formula  case  functional  remark  result
unpassivated a-HfO2 slab without adsorbates  inhibitor layer of butanethiol (bound by BuSH → C4H9S* + H*), A = 1.19 nm² per cell  HSE06-D3(BJ)//r2SCAN+rVV10  r2SCAN+rVV10 missed its lab check on layers' densities and losses; one more molecule would fit; one patch of a glass that a learned potential made  saturation coverage, until sites run out or further molecules gain over 0.5 eV less than the first 1.7 molecules per nm²
amorphous Si3N4, surface groups: 4.3 NH2/nm² + 4.3 NH/nm²  inhibitor layer of methanethiol (bound by MeSH + NH2* → CH3S* + NH3), A = 1.16 nm² per cell  HSE06-D3(BJ)//r2SCAN+rVV10  r2SCAN+rVV10 missed its lab check on layers' densities and losses; one patch of a glass that a learned potential made; the slab has a lower form; this layer may not form  saturation coverage, until sites run out or further molecules gain over 0.5 eV less than the first 3.4 molecules per nm²
clean (0001) surface of ruthenium  inhibitor layer of (3-aminopropyl)triethoxysilane (bound by APTES → SiC9H22NO3* + ½ H2), A = 1.57 nm² per cell  RPBE//r2SCAN+rVV10  r2SCAN+rVV10 missed its lab check on layers' densities and losses  saturation coverage, until sites run out or further molecules gain over 2.0 eV less than the first 1.3 molecules per nm²
amorphous Al2O3 surface with an OH density of 7.2 nm⁻²  inhibitor layer of trimethylamine (bound by NMe3 → NMe3*), A = 1.11 nm² per cell  r2SCAN+rVV10  this method missed its lab check on layers' densities and losses; another form might fill its gaps; one patch of a glass that a learned potential made; the slab has a lower form; this layer may not form  saturation coverage, until sites run out or further molecules gain over 0.5 eV less than the first 0.9 molecules per nm²